First-principles data

Crystal; Space group; System; Method; Result
OsTe2; Pnnm; (100) surface, 15.8 Å film; HISS; calculated E_g 0.00 eV
BaMg₂AuAg; I4mm, tetragonal; Sr replacing Ba (Sr(Ba)), 1 in 5; PBEsol; energy of substitution -0.04 eV
Ag₃SF₂; C2/m, monoclinic; Br replacing S (Br(S)), 1 in 5; HSE12; density of states N(E) averaged over approximately E_F ± 0.4 eV 0.098 states/eV per atom
Fe₂CoPt₃; Cmmm, orthorhombic; (010) slab, 5.7 Å film; PBEsol+DMFT; "maximum PM-phase persistent d-shell moment 2.928 μ_B; maximum short-time (τ = 0) d-shell moment 3.049 μ_B"
La₃NiSi₃; Imm2, orthorhombic; (010) slab, 6.5 Å film; r²SCAN; density of states N(E) averaged over approximately E_F ± 0.2 eV 1.158 states/eV per atom
CuGaSnSe₄; I4̄, tetragonal; Zn replacing Ga (Zn(Ga)), 1 in 5; r²SCAN; "a 5.606 angstrom; length of lattice vector c 11.18 angstrom; average distance from the impurity site to the 4 nearest atoms 2.454 angstrom; lattice volume change on a per-atom basis -0.274 %"
SnZn3S4; P-43m; -; HSE06; cell volume per atom 23.1 Å3/atom
D019 WIr₃; -; -; optPBE-vdW; density of states N(E) averaged over approximately E_F ± 0.4 eV 0.617 states/eV per atom